Si₂CN₄ (space group Aea2), Be_C
functional: DFT-r2SCAN
remark: the spin is unsure; this charge state isn't settled
m_loc(Be), q = +3, PAW-sphere projection: 0.06 μB
m_loc(Be), q = 0, PAW-sphere projection: -0.04 μB
m_loc(Be), q = -1, PAW-sphere projection: -0.05 μB